Computed values

Ba2Nb2O5 (I4/mmm)
functional: r2SCAN
formation energy: -2.9 eV/atom